DFT results

formula, space group, theory, volume per atom [A^3/atom]
AgCl8Fe2K, "P-3m1, no. 164", r2SCAN+U+rVV10, 30.8
AlCuTb, "P-62m, no. 189", DFT-r2SCAN, 19.0
AlGa3Sc3, "C2/m, no. 12", DFT-r2SCAN, 19.1
CsKSnTe2Se, P-1, r2SCAN+rVV10, 40.1
CoSb4SnTi10, "I422, no. 97", DFT-r2SCAN, 17.9
Ag2BaIn2, "I4/mmm, no. 139", DFT-r2SCAN, 27.3
Ni4PdW, "F-43m, no. 216", DFT-r2SCAN, 11.8
Br8Co2Cs3Li, "P-3m1, no. 164", r2SCAN+U+rVV10, 34.2